Simulation summary

hexagonal HoRh2H2 (P6/mmm) was studied in r2SCAN, where its ρ_calc equals 10.30 g/cm3, its energy above the lowest-energy combination of other phases equals 88 meV/atom and its DOS at the Fermi level equals 0.18 per eV per atom. Within r2SCAN+rVV10, orthorhombic HoScO2Br2 (Pmmn) is found to have a ρ_calc of 5.54 g/cm3 and an energy above the lowest-energy combination of other phases of 12 meV/atom. orthorhombic LiSrF3 (Pnma) was studied in r2SCAN+rVV10, where its ρ_calc equals 4.41 g/cm3, its energy above the lowest-energy combination of other phases equals 20 meV/atom and its cohesive energy per atom equals 5.08 eV/atom. monoclinic Cu2O(SeO4) (C2/m) was studied in r2SCAN, where its ρ_calc equals 4.70 g/cm3, its energy above the lowest-energy combination of other phases equals 17 meV/atom and its cohesive energy per atom equals 3.76 eV/atom. PaCoGeH2 (P-6m2) was studied in r2SCAN+rVV10, where its ρ_calc equals 10.37 g/cm3, its cohesive energy per atom equals 4.51 eV/atom and its DOS at the Fermi level equals 0.156 per eV per atom. tetragonal Nb2Ni2In (P4/mbm) was studied in r2SCAN, where its ρ_calc equals 8.99 g/cm3, its energy above the lowest-energy combination of other phases equals 24 meV/atom, its cohesive energy per atom equals 5.09 eV/atom and its DOS at the Fermi level equals 0.71 per eV per atom. orthorhombic MgIn2F4 (Imm2) was studied in r2SCAN, where its ρ_calc equals 4.51 g/cm3 and its cohesive energy per atom equals 4.05 eV/atom. orthorhombic KCuZrSe3 (Cmcm) was studied in r2SCAN+rVV10, where its ρ_calc equals 5.03 g/cm3 and its cohesive energy per atom equals 4.51 eV/atom. gamma′-Fe2Ni2N was studied in r2SCAN, where its ρ_calc equals 7.66 g/cm3, its energy above the lowest-energy combination of other phases equals 66 meV/atom, its cohesive energy per atom equals 4.75 eV/atom and its DOS at the Fermi level equals 0.58 per eV per atom. Within PBEsol, orthorhombic W3MnB4 (Imm2) is found to have a ρ_calc of 13.80 g/cm3 and a DOS at the Fermi level of 0.30 per eV per atom. Within r2SCAN+rVV10, NaCuO (I4/mmm) is found to have a ρ_calc of 3.88 g/cm3, an energy above the lowest-energy combination of other phases of -37 meV/atom and a cohesive energy per atom of 3.81 eV/atom. FeBe2H6 (P-31m) (no spin) was studied in r2SCAN, where its ρ_calc equals 2.66 g/cm3 and its cohesive energy per atom equals 2.69 eV/atom.